Ti₄InC₂S (P6̄m2); DFT-PBEsol; formation enthalpy -1.1 eV/atom
HgGeSb₂ (R3̄m); BEEF-vdW; formation enthalpy 0.2 eV/atom
VTi₃C₄ (I4/mmm); DFT-r2SCAN; formation enthalpy -0.9 eV/atom
Sc3In2GaN6 (P2/m); DFT-PBEsol; formation enthalpy -1.0 eV/atom
TiNbSn₂As₂ (P4mm); DFT (LDA); formation enthalpy -0.3 eV/atom
CsNdO₂ (R3̄m); DFT-r2SCAN; formation enthalpy -2.8 eV/atom
V2CSe2 (R-3m); r2SCAN+D3(BJ); formation enthalpy -0.8 eV/atom
Mg₃RhCu₂ (P3̄m1); DFT-HSE06 (remark: doubtful: it includes the strain energy of another functional's geometry); formation enthalpy -0.3 eV/atom